Computed values

At the DFT-r2SCAN level, Ba3NiON2 (P4/mmm) shows an energy offset ΔE to the next same-spin valence band of 0.00 eV.